1. InSiAsO6 (space group P312): HSE06 ΔEf -1.92 eV atom⁻¹